Simulation summary

HISS run on S_O near the interface of monolayer MoS2 capped with amorphous HfO2, site in the amorphous HfO2 film, 1.4 Å off interface 2, CN = 3 (Hf) (remark: one site in one model; includes a wider rearrangement of the stack; its depth differs with its charge; the same calculation in HSE06 missed its lab check) finished: trap level Et(+4/+2) measured from EV of the MoS2 monolayer = 0.73 eV
r2SCAN+rVV10 run on H interstitial near the amorphous Al2O3/monolayer MoS2 interface, d = 0.4 Å from interface 1 into a-Al2O3, bonding: 1 O (q = +1), 1 S (q = -1) (remark: one site in one model; one charge is only metastable; the same calculation in HSE06 missed its lab check) finished: trap level Et(+1/-1) measured from EV of the MoS2 monolayer = 2.39 eV
HSE06+D3(BJ) run on near-interface V_S–N defect in an a-SiO2/ML MoS2 stack, 1.5 Å from interface 1 in monolayer MoS2 (remark: one site in one model; this method missed its lab check) finished: trap level Et(+1/0) measured from EV of the MoS2 monolayer = 0.09 eV, trap level Et(0/-1) measured from EV of the MoS2 monolayer = 0.81 eV